Simulation summary

Calculations on F on O's site in amorphous In-Ga-Zn oxide (In:Ga:Zn = 1:3:6) (at an O site originally bonded to Ga at 1.87 Å, Ga at 1.95 Å, Zn at 1.99 Å, Zn at 2.33 Å) with HSE06 hybrid DFT (remark: a learned potential made the glass; not checked against measurements; one site in one model) yield a Fermi level, counted upwards from the conduction band minimum, at which the ion takes two electrons and parts into a neutral O vacancy and a distant ion (charge +1) of 0.39 eV.
With r2SCAN meta-GGA, we obtain for an O atom (bonded to 1 In and 2 Ga; 2.98 Å from the defect) at an O vacancy (charge +2; the missing O was bonded to 2 Ga and 1 Zn; nearest metals Ga at 1.9 Å, Zn at 2.1 Å, Ga at 2.6 Å, Ga at 3.4 Å and Ga at 3.4 Å) in a-In–Ga–Zn–O with cation ratio In:Ga:Zn = 1:4:1 (remark: such values missed their lab check; a learned potential made the glass; includes a lasting rearrangement of the glass) a ¹⁷O quadrupole coupling constant (C_Q) of 4.81 MHz and a quadrupolar asymmetry parameter η_Q of 0.54.
Calculations on a Cl atom (bonded to Ga of the surface) of reacted Si2Cl6 (split into Cl5Si2 (on As) and Cl (on Ga)) on bare In0.5Ga0.5As(110) (coverage 0.69 per nm²) with HSE06 ΔSCF on r2SCAN+rVV10 geometries (remark: its lab check passed, but had no case like this; the alloy is an ordered stand-in; other products may be lower) yield a Cl 2p3/2 core ionization energy (relative to the vacuum level of the surface with no adsorbate, calibrated using one experimental peak) of 202.77 eV.
With HISS, we obtain for the Hf_In–v_Ga pair in IGZO (space group P2/m) (ordered cation arrangement, at the In site with 6 O nearest neighbours, mean distance 2.19 Å, net magnetization 1 μB in charge state +1 and 2 μB in charge state 0, metastable structure in charge state +1) (remark: may be a broken-symmetry spin state; one charge is never the lowest (negative U); such values missed their lab check) an energy released on relaxing charge state +1 from the equilibrium geometry of charge state 0 to its own of 1.15 eV, a HR factor, q = +1, starting at the q = 0 geometry of 36, a ħΩ (charge +1, +1/0 configuration coordinate) of 28 meV, an energy released on relaxing charge state 0 from the equilibrium geometry of charge state +1 to its own of 1.37 eV, a HR factor, q = 0, starting at the q = +1 geometry of 39 and a ħΩ (charge 0, +1/0 configuration coordinate) of 31 meV.
With r2SCAN+rVV10, we obtain for the reaction O-AlMeCl* + H2O2 → O-AlCl(OMe)* + H2O (oxidant's insertion; following O-H* + AlMe2Cl → O-AlMeCl* + CH4; the grafted Al is bonded to one O and two OH of the surface) on hydroxylated α-Al2O3(0001), with 15.3 bridging OH per nm² (lateral cell size 1.37 nm²) a Δμ_z per cell (z outward, surface after the step minus surface before, any gaseous product removed) of 0.15 e Å.
With HSE06 + one-dimensional multiphonon theory, we obtain for the W_Hf–v_O pair in monoclinic hafnium dioxide (O site, CN = 4 (Hf), d_avg = 2.20 Å, M = 1 μB (q = +1), 2 μB (q = 0)) (remark: other routes probably dominate; such values missed their lab check badly, and real capture can be far faster) an electron trapping cross-section at 300 K, direct multiphonon mechanism, trap charge +1 before capture of 2.3e-18 cm², an electron trapping cross-section at 150 K, direct multiphonon mechanism, trap charge +1 before capture of 1.2e-18 cm², an electron trapping cross-section at 450 K, direct multiphonon mechanism, trap charge +1 before capture of 6e-18 cm², an electron capture coefficient C_n at 300 K by direct multiphonon capture, initial charge state +1 of 2.1e-11 cm³/s and an E_σ for electron capture near 300 K, initial charge state q = +1 of 0.05 eV.
With rev-vdW-DF2, we obtain for a bilayer of α-In2Se3-type Ga2Te3 (fourfold side down) on α-In2Se3-type Ga2Te3 (fourfold side up) sliding from AcBbA BaAcB to AcBbA CbBaC stacking (stacking written from the bottom layer up, anion sites capitalized) (remark: not checked against measurements; a layer's own planes slip at some shifts, so it may keep its form only by symmetry) a lattice constant (fixed at the monolayer value) of 4.119 Å.
Calculations on the band of the antisymmetric C-H stretch of CH3 bonded to Si (6 modes per cell) at the reacting site after the step O-H* + SiMe3(NMe2) → O-SiMe3* + HNMe2 on (101) surface of α-cristobalite SiO2 with 4.9 Q³ silanols/nm² (A_cell = 1.6 nm²) with rev-vdW-DF2 (remark: not checked against measurements; the product may have lower forms) yield an IR intensity per cell with the field normal to the surface of 16 km/mol.